tetragonal Ru5Pt4 [I4/mmm], (001) slab, film 5.7 angstroms in thickness by PBEsol => density of states N(E) averaged over approximately EF ± 0.2 eV 1.185 states/eV per atom
Mn3Cu4Ge2, (10-10)-oriented film, ~12 Å thick, indexed on the ordered crystal's axes, outermost Cu replaced by Pd by HSE06 => density of states N(E) averaged over approximately EF ± 0.2 eV 0.273 states/eV per atom, spin polarization around the Fermi energy -30.50 %, maximum local spin moment 4.192 μ_B
monoclinic VNi2Ge [P21/m], (010) slab, film 5.7 angstroms in thickness by PBEsol => density of states N(E) averaged over approximately EF ± 0.2 eV 1.078 states/eV per atom
La3Pd6Zn2Al [P-3m1], (10-10) surface, 14.7 Å film by HSEsol => density of states N(E) averaged over approximately EF ± 0.2 eV 0.444 states/eV per atom
D019 Co3Pt by HSE06 => density of states N(E) averaged over approximately EF ± 0.2 eV 0.343 states/eV per atom, spin polarization around the Fermi energy -50.62 %, maximum local spin moment 2.168 μ_B
rhombohedral Mg4RhPd2Au [R-3m], (11-20) slab, film 8.9 angstroms in thickness by PBEsol => density of states N(E) averaged over approximately EF ± 0.2 eV 0.416 states/eV per atom
cubic Ni6BSn2 [Fm-3m], (111) slab, film 8.7 angstroms in thickness by HSE06 => density of states N(E) averaged over approximately EF ± 0.2 eV 0.410 states/eV per atom
RhPd, (11-20)-oriented film, about 10 Å thick, with gold in place of the outermost palladium by PBEsol => density of states N(E) averaged over approximately EF ± 0.2 eV 1.617 states/eV per atom
orthorhombic PtPd5GeSi2 [Amm2], (010) slab, film 5.6 angstroms in thickness by PBEsol => density of states N(E) averaged over approximately EF ± 0.2 eV 0.292 states/eV per atom
orthorhombic HfGe [Cmcm], (001) slab, film 9.6 angstroms in thickness by r²SCAN => density of states N(E) averaged over approximately EF ± 0.2 eV 0.262 states/eV per atom
tetragonal Ca3Pd2Au [P4/mmm], (110) slab, film 4.9 angstroms in thickness by r2SCAN+SOC => density of states N(E) averaged over approximately EF ± 0.2 eV 0.434 states/eV per atom
tetragonal Mg2Hf2Ti [I4/mmm], (110) slab, film 6.4 angstroms in thickness by r2SCAN+SOC => density of states N(E) averaged over approximately EF ± 0.2 eV 1.198 states/eV per atom